Within r2SCAN, a nanosheet of CdPSe₃ (under an in-plane biaxial strain of +1%) (remark: doubtful) is found to have a lowest optical phonon at the zone centre (negative if imaginary) of 23.18 cm⁻¹.